Computed values

With r2SCAN, we obtain for TiHfP2 (P-3m1) a density of states at the Fermi level with spin-orbit coupling of 0.32 per eV per atom and a cohesive energy per atom with spin-orbit coupling (SOC) of 5.73 eV/atom. With r2SCAN, we obtain for UGa2 (P6/mmm) a density of states at the Fermi level with spin-orbit coupling of 0.69 per eV per atom. With r2SCAN+U+rVV10, we obtain for Mn2TlK3Cl9 (P-3m1) a density of states at the Fermi level with spin-orbit coupling of 0.08 per eV per atom. Calculations on AuRb3Po (P63/m) with r2SCAN+rVV10 yield a density of states at the Fermi level with spin-orbit coupling of 0.20 per eV per atom. With r2SCAN, we obtain for VFe4Pt5 (P4/mmm) a density of states at the Fermi level with spin-orbit coupling of 0.62 per eV per atom and a cohesive energy per atom with spin-orbit coupling (SOC) of 5.26 eV/atom. Calculations on La2Ni4AuSi3 (P-4m2) with r2SCAN yield a density of states at the Fermi level with spin-orbit coupling of 0.69 per eV per atom. With r2SCAN, we obtain for HfTiMoAl (P4mm) a density of states at the Fermi level with spin-orbit coupling of 0.55 per eV per atom. Calculations on Na3MnNp3S8 (R-3m) with r2SCAN yield a density of states at the Fermi level with spin-orbit coupling of 0.40 per eV per atom. Calculations on BiPd6Ba2Sb (C2/m) with r2SCAN+rVV10 yield a density of states at the Fermi level with spin-orbit coupling of 0.41 per eV per atom. Calculations on AuCu (I41/amd) with r2SCAN yield a density of states at the Fermi level with spin-orbit coupling of 0.29 per eV per atom. Calculations on Pt4CoSc5 (P4/mmm) with r2SCAN yield a density of states at the Fermi level with spin-orbit coupling of 0.52 per eV per atom and a cohesive energy per atom with spin-orbit coupling (SOC) of 5.62 eV/atom. With r2SCAN, we obtain for Pt3RuTh2Si4 (P-4m2) a density of states at the Fermi level with spin-orbit coupling of 0.31 per eV per atom. With r2SCAN, we obtain for IrRh3V4 (Pmc21) a density of states at the Fermi level with spin-orbit coupling of 0.43 per eV per atom and a cohesive energy per atom with spin-orbit coupling (SOC) of 5.57 eV/atom. Calculations on Cr2PtBiO8 (Cmmm) with r2SCAN+U yield a density of states at the Fermi level with spin-orbit coupling of 0.13 per eV per atom. Calculations on Pu3Na5O12 (P-62m) with r2SCAN yield a density of states at the Fermi level with spin-orbit coupling of 0.26 per eV per atom. Calculations on UCs5O6 (C2/m) with r2SCAN yield a density of states at the Fermi level with spin-orbit coupling of 0.32 per eV per atom.